First-principles data

kesterite Ag2ZnGeS4, N at the S position by HSE06 -> transition level above valence band (0/-1) 0.62 eV, transition level below conduction band (0/-1) 1.54 eV
luberoite (Pt5Se4), Cu in dilute solid solution by r2SCAN (remark: it replaces Pt; with a chemical potential of -0.21 eV for the replaced atom) -> heat of solution from its element 0.52 eV
AgBiZrS4 [Imma], (010) surface, ending in half a plane of Bi over S, from the bulk band edges by r2SCAN -> electron affinity 4.2 eV
CuB0.5In0.5Se2 [I-42d], random solid solution by HSE06 -> calculated band gap 1.5 eV